| compound | system | theory | remark | nuclear quadrupole coupling constant C_Q of ¹⁷O [MHz] |
|---|---|---|---|---|
| amorphous InGaZnO4 of low density (4.75 g/cm³) | O atom (bonded to 1 In, 1 Ga and 1 Zn; 3.31 Å from the defect) at an O vacancy with one H 4.3 Å away (charge +1; as H on metal; the missing O was bonded to 2 In and 1 Ga; the metals nearest to the vacant site are Ga at 1.9 Å, In at 2.4 Å, In at 2.9 Å, Zn at 3.3 Å and Zn at 4.0 Å) | HSE06 on r2SCAN geometries | such values missed their lab check; a learned potential made the glass | 5.94 |
| In-Ga-Zn oxide (amorphous, 3:2:1 metal atomic ratio) | O atom (bonded to 2 In and 1 Ga; 3.39 Å from the defect) at an O vacancy (charge 0; the missing O was bonded to 1 In and 2 Ga; nearest metals Ga at 1.5 Å, In at 1.9 Å, Ga at 2.2 Å, Ga at 3.4 Å and Ga at 3.5 Å) | LAK on r2SCAN geometries | such values missed their lab check; a learned potential made the glass | 5.53 |